I-copper tungsten sulfide; derived from the RPA on formation and cohesion (on r2SCAN's orbitals); ΔEf per S atom (RPA) -0.83 eV